Computed values

crystal & space group & case & method & result \\
\hline
RbB$_4$CN$_3$ & P$\bar{6}$m2 & - & HSE06 & calculated direct band gap 1.69 eV \\
LiSi$_2$B & P4$_2$/nmc & (001) surface & PBEsol & surface energy per unit area 1.55 J/m² \\
Y$_2$RuO$_6$ (yttrium ruthenium oxide) & C2/c & - & r2SCAN & volume 12.7 A^3/atom \\
Ni$_7$IrTa$_4$Te$_8$ (nickel iridium tantalum telluride) & Cm & - & r2SCAN & crystal density 9.34 g/cm³; decomposition energy ΔE$_d$ (compound minus competing phases) 38 meV atom⁻¹; cohesion energy 4.87 eV per atom; density of states at the Fermi level 0.51 per eV per atom \\